{"formula": "ZnPtPdLi", "sg": "F-43m, #216", "xc": "DFT (r2SCAN)", "resistivity at 300 K [μΩ cm]": 3.5}
{"formula": "δ′-dititanium nitride", "xc": "DFT (PBEsol)", "resistivity at 300 K [μΩ cm]": 31.9}
{"formula": "Ru₂ThSi₂", "sg": "I4/mmm, #139", "xc": "DFT (PBEsol)", "resistivity at 300 K [μΩ cm]": 18.8}
{"formula": "BeAu₂", "sg": "I4/mmm, #139", "xc": "DFT (PBEsol)", "resistivity at 300 K [μΩ cm]": 6.8}
{"formula": "Ti₂Si", "sg": "I4/mcm, #140", "xc": "DFT (r2SCAN)", "resistivity at 300 K [μΩ cm]": 26.4}
{"formula": "Ag₃Li₂H", "sg": "P-3m1, #164", "xc": "DFT (PBEsol)", "resistivity at 300 K [μΩ cm]": 4.5}
{"formula": "titanium diantimonide (TiSb₂)", "sg": "I4/mcm, #140", "xc": "DFT (r2SCAN)", "resistivity at 300 K [μΩ cm]": 49.0}
{"formula": "InSr₄Ge₃", "sg": "Pmm2, #25", "xc": "DFT (r2SCAN)", "resistivity at 300 K [μΩ cm]": 45.9}
{"formula": "NiIrZn2", "sg": "Fm-3m", "xc": "DFT (PBEsol)", "resistivity at 300 K [μΩ cm]": 4.3}
{"formula": "titanium monosulfide (TiS)", "sg": "P6₃/mmc, #194", "xc": "DFT (PBEsol)", "resistivity at 300 K [μΩ cm]": 35.4}
{"formula": "Al₄Sr", "sg": "I4/mmm, #139", "xc": "DFT (PBEsol)", "resistivity at 300 K [μΩ cm]": 21.1}
{"formula": "Bi₃Ac₂LaTe₂", "sg": "I4/mmm, #139", "xc": "DFT (PBEsol)", "resistivity at 300 K [μΩ cm]": 30.5}
{"formula": "ZnLiGe", "sg": "P-6m2, #187", "xc": "DFT (r2SCAN)", "resistivity at 300 K [μΩ cm]": 18.5}
{"formula": "Ga₄Na", "sg": "I4/mmm, #139", "xc": "DFT (r2SCAN)", "resistivity at 300 K [μΩ cm]": 14.1}
{"formula": "BeHfB", "sg": "P6₃/mmc, #194", "xc": "DFT (PBEsol)", "resistivity at 300 K [μΩ cm]": 11.9}
{"formula": "LiCu4In", "sg": "F-43m", "xc": "DFT (r2SCAN)", "resistivity at 300 K [μΩ cm]": 9.1}
{"formula": "Mg₃SrSi", "sg": "P4/nmm, #129", "xc": "DFT (r2SCAN)", "resistivity at 300 K [μΩ cm]": 22.8}
{"formula": "L12 Ir₃Pa", "xc": "DFT (r2SCAN)", "resistivity at 300 K [μΩ cm]": 6.2}
{"formula": "ScPt5Al2", "sg": "I4/mmm", "xc": "DFT (PBEsol)", "resistivity at 300 K [μΩ cm]": 12.0}
{"formula": "Zr₂NH₂", "sg": "P-3m1, #164", "xc": "DFT (r2SCAN)", "resistivity at 300 K [μΩ cm]": 17.7}
{"formula": "cubic niobium carbide", "measured": "resistivity = 51.1 μΩ cm (cubic)", "xc": "DFT (r2SCAN)", "resistivity at 300 K [μΩ cm]": 23.3}
{"formula": "Bi₂ZnZr₆", "sg": "P-62m, #189", "xc": "DFT (r2SCAN)", "resistivity at 300 K [μΩ cm]": 43.7}
{"formula": "lutetium monosilicide (LuSi)", "sg": "Cmcm, #63", "measured": "resistivity = 77 μΩ cm (298 K)", "xc": "DFT (PBEsol)", "resistivity at 300 K [μΩ cm]": 18.6}
{"formula": "La3ThAs4", "sg": "Pm-3m", "xc": "DFT (PBEsol)", "resistivity at 300 K [μΩ cm]": 25.9}